Task: estimate the HSE result for MoC (space group P63/mmc) (on the lattice of MoN).
Answer: elastic Debye temperature 801.8 K
When unstrained MoC (phase not stated) is measured, the Debye temperature is 620 K.

Task: estimate the GGA-PBEsol result for Al5InNP3As2 (space group Pm).
Answer: elastic Debye temperature 417.1 K

Q: What does PET-OMAD-S (machine-learned potential) give for Ge3Si6C (space group Imm2)?
A: The elastic Debye temperature is 486.9 K.

Task: estimate the SevenNet-0 (machine-learned potential) result for Ga3Al3N5As (space group Pmm2) (remark: doubtful: it relaxed to a cell whose proportions differ from the given one's by over 8%).
Answer: elastic Debye temperature 508.3 K

Q: What does r²SCAN give for Ni3Ag3Ga2 (space group Pmmm) (constrained to the Ni3Cu3Ga2 lattice)?
A: The elastic Debye temperature is 434.8 K.

Task: estimate the PET-OMAD-S (machine-learned potential) result for delta-WN (space group P-6m2).
Answer: elastic Debye temperature 415.3 K

Task: estimate the MACE-MPA-0 (machine-learned potential) result for FeSi2 (iron disilicide) (space group C2/m).
Answer: elastic Debye temperature 645.0 K
Experiment gives FeSi2 (β, Cmce) a Debye temperature of 640 K.

Task: estimate the GGA-PBEsol result for BiO2 (dibismuth tetroxide) (space group C2/c).
Answer: elastic Debye temperature 298.3 K